r²SCAN run on amorphous InGaZnO4 of low density (5.24 g/cm³), O atom (neighbours Ga at 1.92 Å (which has 3 O), Zn at 1.93 Å (3 O), Zn at 1.94 Å (4 O), Zn at 2.08 Å (4 O); 2.83 Å from the defect) at an O vacancy (charge 0; the missing O was bonded to 2 Ga and 1 Zn; nearest metals Ga at 1.5 Å, Ga at 1.6 Å, Zn at 1.9 Å, Zn at 3.1 Å and Ga at 3.7 Å) (remark: such values missed their lab check; a learned potential made the glass) finished: quadrupole coupling C_Q of ¹⁷O = 2.72 MHz, field-gradient asymmetry η = 0.75
r²SCAN run on amorphous oxide with a metal composition of In:Ga:Zn = 1:3:6, O atom (bonded to 2 In, 1 Ga and 1 Zn; 2.57 Å from the defect) at an O vacancy holding one H (charge +1; as H on metal; the missing O was bonded to 2 In, 1 Ga and 1 Zn; nearest metals In at 1.8 Å, Zn at 2.2 Å, Ga at 2.2 Å, In at 2.5 Å and Zn at 3.4 Å) (remark: such values missed their lab check; a learned potential made the glass; includes a lasting rearrangement of the glass) finished: quadrupole coupling C_Q of ¹⁷O = -2.77 MHz, field-gradient asymmetry η = 0.49
HSE06 on r2SCAN geometries run on amorphous oxide with a metal composition of In:Ga:Zn = 1:4:1, O atom (of a hydroxyl; neighbours Ga at 1.86 Å (which has 4 O), Zn at 1.99 Å (4 O); H at 0.984 Å; 0.98 Å from the defect) at interstitial H (charge -1; as a hydroxyl; nearest metals Ga at 2.4 Å, Zn at 2.5 Å, Zn at 2.5 Å, Ga at 2.8 Å and In at 3.0 Å) (remark: such values missed their lab check; a learned potential made the glass; it may ionize in a larger cell; metals trap two of the electrons, and in HSE06 such forms are almost never as stable as charge +1) finished: quadrupole coupling C_Q of ¹⁷O = 6.84 MHz, field-gradient asymmetry η = 0.63
r2SCAN with semicore states run on amorphous oxide with a metal composition of In:Ga:Zn = 3:1:2, O atom (bonded to 3 In and 1 Ga at 2.00 to 2.45 Å), non-defective cell, melt-quench realization 6 (remark: such values missed their lab check; a learned potential made the glass) finished: quadrupole coupling C_Q of ¹⁷O = -1.96 MHz
r²SCAN run on amorphous Ga-Zn-O with Ga:Zn = 2:1, O atom (bonded to 3 Ga; 3.28 Å from the defect) at an O vacancy holding one H (charge -1; as H on metal; the missing O was bonded to 3 Ga; nearest metals Ga at 1.9 Å, Ga at 1.9 Å, Ga at 2.3 Å, Zn at 3.2 Å and Ga at 3.3 Å) (remark: such values missed their lab check; a learned potential made the glass; metals trap two of the electrons, and in HSE06 such forms are almost never as stable as charge +1) finished: quadrupole coupling C_Q of ¹⁷O = 4.33 MHz, field-gradient asymmetry η = 0.65
LAK on r2SCAN geometries run on amorphous oxide with a metal composition of In:Ga:Zn = 2:1:3, O atom (bonded to 3 In; to 3 In and 1 Zn without the defect; 2.50 Å from the defect) at interstitial H (charge +1; as a hydroxyl; nearest metals Zn at 2.4 Å, Zn at 2.4 Å, In at 2.7 Å, In at 2.8 Å and In at 2.8 Å) (remark: such values missed their lab check; a learned potential made the glass) finished: quadrupole coupling C_Q of ¹⁷O = 2.50 MHz
HSE06 on r2SCAN geometries run on amorphous oxide with a metal composition of In:Ga:Zn = 2:3:1, O atom (bonded to 1 Ga and 2 Zn; to 2 Ga and 1 Zn without the defect; 2.83 Å from the defect) at interstitial H (charge -1; as H on metal; nearest metals Ga at 1.5 Å, Ga at 1.9 Å, Ga at 3.1 Å, Ga at 3.6 Å and In at 3.8 Å) (remark: such values missed their lab check; a learned potential made the glass; usually not the lowest form at this charge; includes a lasting rearrangement of the glass; the sign means little, as η is near 1) finished: quadrupole coupling C_Q of ¹⁷O = -4.34 MHz
r²SCAN run on amorphous In-Ga-O with In:Ga = 1:5, O atom (bonded to 1 In and 2 Ga; 2.97 Å from the defect) at an O vacancy (charge +2; the missing O was bonded to 3 Ga; nearest metals Ga at 2.0 Å, Ga at 2.1 Å, Ga at 2.5 Å, In at 3.0 Å and Ga at 3.3 Å) (remark: such values missed their lab check; a learned potential made the glass; the sign means little, as η is near 1) finished: quadrupole coupling C_Q of ¹⁷O = 5.30 MHz, field-gradient asymmetry η = 0.94
HSE06 on r2SCAN geometries run on amorphous In-Ga oxide (In:Ga = 3:1), O atom (bonded to 3 In at 2.07 to 2.14 Å), defect-free, quenched sample 3 (remark: such values missed their lab check; a learned potential made the glass) finished: quadrupole coupling C_Q of ¹⁷O = 4.48 MHz
r²SCAN run on amorphous oxide with a metal composition of In:Ga:Zn = 5:1:6, O atom (bonded to 3 In and 1 Zn; 3.18 Å from the defect) at an O vacancy (charge +2; the missing O was bonded to 1 In, 1 Ga and 2 Zn; nearest metals In at 2.2 Å, Zn at 2.6 Å, Zn at 2.8 Å, Ga at 2.9 Å and Zn at 3.0 Å) (remark: such values missed their lab check; a learned potential made the glass; the structure isn't a minimum in HSE06) finished: quadrupole coupling C_Q of ¹⁷O = -2.64 MHz, field-gradient asymmetry η = 0.77
HSE06 on r2SCAN geometries run on amorphous oxide with a metal composition of In:Ga:Zn = 4:1:1, O atom (bonded to 1 In and 2 Zn; 3.85 Å from the defect) at an O vacancy (charge +2; the missing O was bonded to 2 In and 2 Zn; nearest metals In at 2.0 Å, Zn at 2.4 Å, In at 2.7 Å, Zn at 2.8 Å and In at 3.4 Å) (remark: such values missed their lab check; a learned potential made the glass; includes a lasting rearrangement of the glass) finished: quadrupole coupling C_Q of ¹⁷O = 4.76 MHz
LAK on r2SCAN geometries run on amorphous Ga-Zn-O with Ga:Zn = 5:1, O atom (bonded to 3 Ga; 2.89 Å from the defect) at an O vacancy holding one H (charge +1; as H on metal; the missing O was bonded to 2 Ga and 1 Zn; nearest metals Ga at 1.9 Å, Ga at 2.0 Å, Ga at 3.2 Å, Ga at 3.3 Å and Zn at 3.5 Å) (remark: such values missed their lab check; a learned potential made the glass) finished: quadrupole coupling C_Q of ¹⁷O = 5.71 MHz
r²SCAN run on amorphous oxide with a metal composition of In:Ga:Zn = 1:2:1, O atom (bonded to 1 Ga and 3 Zn at 1.86 to 2.14 Å), non-defective cell, melt-quench realization 1 (remark: such values missed their lab check; a learned potential made the glass) finished: quadrupole coupling C_Q of ¹⁷O = -2.44 MHz, field-gradient asymmetry η = 0.51
HSE06 on r2SCAN geometries run on amorphous In-Ga-Zn oxide (In:Ga:Zn = 1:1:2), O atom (bonded to 1 In, 1 Ga and 1 Zn at 1.87 to 2.10 Å), defect-free, quenched sample 6 (remark: such values missed their lab check; a learned potential made the glass; the sign means little, as η is near 1) finished: quadrupole coupling C_Q of ¹⁷O = -4.60 MHz
r²SCAN run on amorphous Ga-Zn-O with Ga:Zn = 1:2, O atom (bonded to 1 Ga and 2 Zn; 1.63 Å from the defect) at interstitial H (charge -1; as a hydroxyl; nearest metals Ga at 2.4 Å, Zn at 2.5 Å, Zn at 2.5 Å, Zn at 2.6 Å and Zn at 3.0 Å) (remark: such values missed their lab check; a learned potential made the glass; it may ionize in a larger cell; metals trap two of the electrons, and in HSE06 such forms are almost never as stable as charge +1) finished: quadrupole coupling C_Q of ¹⁷O = 3.59 MHz, field-gradient asymmetry η = 0.36
LAK on r2SCAN geometries run on amorphous oxide with a metal composition of In:Ga:Zn = 4:2:3, O atom (bonded to 1 In, 1 Ga and 1 Zn; 1.96 Å from the defect) at interstitial H (charge +1; as a hydroxyl; nearest metals Zn at 2.5 Å, In at 2.6 Å, In at 2.9 Å, In at 3.1 Å and Ga at 3.2 Å) (remark: such values missed their lab check; a learned potential made the glass) finished: quadrupole coupling C_Q of ¹⁷O = 3.78 MHz
HSE06 on r2SCAN geometries run on amorphous oxide with a metal composition of In:Ga:Zn = 2:1:2, O atom (bonded to 3 In and 1 Zn; 3.23 Å from the defect) at an O vacancy (charge +2; the missing O was bonded to 3 In; nearest metals In at 2.2 Å, In at 2.9 Å, In at 3.0 Å, Zn at 3.1 Å and Ga at 3.6 Å) (remark: such values missed their lab check; a learned potential made the glass) finished: quadrupole coupling C_Q of ¹⁷O = -2.16 MHz
HSE06 on r2SCAN geometries run on amorphous In-Zn-O with In:Zn = 1:3, O atom (bonded to 2 In and 2 Zn; 3.22 Å from the defect) at an O vacancy holding one H (charge +1; as H on metal; the missing O was bonded to 1 In and 3 Zn; nearest metals Zn at 1.9 Å, In at 2.1 Å, Zn at 2.3 Å, Zn at 2.8 Å and Zn at 3.2 Å) (remark: such values missed their lab check; a learned potential made the glass) finished: quadrupole coupling C_Q of ¹⁷O = -3.04 MHz
HSE06 on r2SCAN geometries run on amorphous oxide with a metal composition of In:Ga:Zn = 1:1:4, O atom (bonded to 1 In and 3 Zn; 3.97 Å from the defect) at an O vacancy holding one H (charge -1; as H on metal; the missing O was bonded to 2 Ga and 1 Zn; nearest metals Ga at 1.8 Å, Zn at 1.9 Å, Ga at 2.7 Å, Ga at 3.1 Å and Ga at 3.4 Å) (remark: such values missed their lab check; a learned potential made the glass; it may ionize in a larger cell; metals trap two of the electrons, and in HSE06 such forms are almost never as stable as charge +1) finished: quadrupole coupling C_Q of ¹⁷O = 2.93 MHz
HSE06 on r2SCAN geometries run on amorphous oxide with a metal composition of In:Ga:Zn = 2:2:1, O atom (bonded to 1 In, 1 Ga and 1 Zn at 1.84 to 2.17 Å), non-defective cell, melt-quench realization 1 (remark: such values missed their lab check; a learned potential made the glass) finished: quadrupole coupling C_Q of ¹⁷O = 4.39 MHz
HSE06 on r2SCAN geometries run on amorphous In-Zn oxide (In:Zn = 1:5), O atom (bonded to 4 Zn; 2.78 Å from the defect) at interstitial H (charge -1; as H on metal; nearest metals Zn at 1.6 Å, Zn at 1.7 Å, Zn at 2.4 Å, Zn at 2.6 Å and Zn at 3.1 Å) (remark: such values missed their lab check; a learned potential made the glass; usually not the lowest form at this charge) finished: quadrupole coupling C_Q of ¹⁷O = 1.02 MHz
HSE06 on r2SCAN geometries run on amorphous oxide with a metal composition of In:Ga:Zn = 1:3:2, O atom (bonded to 1 In and 2 Ga; 3.36 Å from the defect) at an O vacancy holding one H (charge -1; as H on metal; the missing O was bonded to 3 Ga; nearest metals Ga at 1.4 Å, In at 2.1 Å, Zn at 2.4 Å, Ga at 3.3 Å and Ga at 3.4 Å) (remark: such values missed their lab check; a learned potential made the glass; metals trap two of the electrons, and in HSE06 such forms are almost never as stable as charge +1) finished: quadrupole coupling C_Q of ¹⁷O = 5.78 MHz
r²SCAN run on amorphous In-Ga-O with In:Ga = 1:1, O atom (bonded to 1 In and 2 Ga; 3.22 Å from the defect) at an O vacancy holding one H (charge -1; as H on metal; the missing O was bonded to 2 In and 1 Ga; nearest metals In at 1.8 Å, In at 2.1 Å, Ga at 2.1 Å, In at 3.7 Å and Ga at 3.7 Å) (remark: such values missed their lab check; a learned potential made the glass; metals trap two of the electrons, and in HSE06 such forms are almost never as stable as charge +1) finished: quadrupole coupling C_Q of ¹⁷O = 5.01 MHz, field-gradient asymmetry η = 0.33
r²SCAN run on a-Ga2O3, O atom (bonded to 3 Ga at 1.86 to 1.96 Å), non-defective cell, melt-quench realization 4 (remark: such values missed their lab check; a learned potential made the glass) finished: quadrupole coupling C_Q of ¹⁷O = 5.70 MHz, field-gradient asymmetry η = 0.40